First-principles data

We ran r²SCAN on triclinic Zn2P2S6 (space group P-1, triclinic) and found that its E_f is -0.51 eV atom⁻¹.